Calculated properties

We ran HSE on HgGaAlS₃Se (P1) ((010) biaxial strain, ε = -1%) and found that its calculated band gap is 2.56 eV.

We ran CAM-B3LYP on Fr₂Na₂TeSe (Imma) and found that its calculated band gap is 4.92 eV.

We ran DFT-LDA on TiAu2 (I4/mmm) (+2.4% biaxial strain in the (100) plane, other dimensions held) and found that its calculated band gap is 0.00 eV.

We ran r2SCAN+rVV10 on HfNbPtS₆ (P3m1) and found that its calculated band gap is 0.00 eV.